Cr on Al's site in wurtzite AlN (space group P63mc) (charge +1, spin 1, about C3v symmetry, nucleus: Al with 4 N at 1.88 to 1.93 Å, 3.11 Å from the atom with the most spin, mean of 3 alike) was studied in r2SCAN on HSE06 geometries, where its quadrupole coupling eQVzz/h of ²⁷Al equals 3.50 MHz and its net spin on the atom (in its Voronoi cell) equals 0.006 electrons.